the gas-phase protolysis Ir(CH2CHCHCH2)Cp + N2H4 → Ir(CH2CHCHCH2)(NH2NH) + CpH; ωB97M-V//ωB97X-D3(BJ); Eckart tunneling factor at the highest transition state (100 °C): 1; Eckart tunneling factor at the highest transition state (200 °C): 1; Eckart tunneling factor at the highest transition state (300 °C): 1; Eckart tunneling factor at the highest transition state (400 °C): 1
Ga_i at the a-SiO2/a-InGaZnO4 interface (model no. 2), 0.9 Å from interface 2 on the a-InGaZnO4 side, q = +3: 5 O neighbours, q = +1: 3 O + 1 Si neighbours; HSE06 (remark: one site in one model; its depth differs with its charge; this method missed its lab check); isotropic Ga-69 hyperfine coupling of the atom with the most spin (charge state +2): 4649.7 MHz
hydroxylated (101) face of α-cristobalite SiO2 with 4.9 OH nm⁻² present as single silanols, band of the O-H stretch of OH bonded to Zr (the highest in wavenumber of 3 such; one mode per cell) at the reacting site before the step Zr-O-H* + Hf(NMe2)4 → Zr-O-Hf(NMe2)3* + HNMe2 (earlier: ZrCl4 binds at O-H and loses Cl as HCl, then H2O replaces the grafted group's Cl with OH, releasing HCl (three times)), A_cell = 1.6 nm²; rev-vdW-DF2 (remark: such values missed their lab check in r2SCAN+rVV10); harmonic wavenumber: 3796 cm-1
surface reaction MoF6(ads) + B(ads) → MoF5(ads) + BF(ads) on Mo(110) bearing 23.2 preadsorbed B per nm², lateral cell area: 1.12 nm²; RPBE//rev-vdW-DF2 (remark: this method puts whole depositions too far uphill; a ligand has nearly left the adsorbed molecule); reaction energy (each species adsorbed separately): -1.14 eV
h-BN (P63/mmc), H at an interstitial site next to O at the N position, at the measured lattice, charge +1, spin 1/2, about Cs symmetry, nucleus: B with 3 N at 1.44 to 1.46 Å, 2.98 Å from the atom with the most spin, mean of 2 alike; r2SCAN on HSE06 geometries; quadrupole coupling eQVzz/h of ¹¹B: 3.66 MHz; net spin on the atom (in its Voronoi cell): 0.003 electrons
bare m-HfO2(-111) surface, one impact of a neutral 25 eV Kr atom, normally incident, aimed 0.80 Å from O at depth 1.2 Å and 1.59 Å from Hf at depth 1.2 Å, substrate temperature 0 K, depths relative to the highest substrate atom, negative above it; r2SCAN molecular dynamics (remark: one trajectory, not a mean); kinetic energy of the projectile (at 48.9 fs): 5.71 eV; kinetic energy of the projectile (at 69.3 fs): 2.95 eV; kinetic energy of the projectile (at 138.4 fs): 2.57 eV; kinetic energy of the projectile (at 186.4 fs): 3.18 eV; kinetic energy of the projectile (at 234.4 fs): 3.47 eV; kinetic energy of the projectile (at 280.3 fs): 3.48 eV
the reaction CH3OH* → CH3* + OH* on Ru(0001) precovered with 1.9 (Cp) per nm², 1.59 nm² cell; RPBE//rev-vdW-DF2 (remark: the clean surface's cell may differ in width); energy of the transition state less that on the clean surface, both relative to the gas: 0.22 eV
clean InP(110), reaction Bi(CH3)3(g) → Bi(CH3)2* + CH3* (dissociative adsorption; Bi(CH3)2 goes to the P atom and CH3 to the In atom) at two bonded surface atoms (bare In and bare P), 1.47 nm² cell; r2SCAN+rVV10 (remark: this method missed its lab check on barriers); activation barrier (from the adsorbed state): 1.31 eV; transition-state energy (relative to the separated reactants): 0.41 eV; reverse barrier: 1.86 eV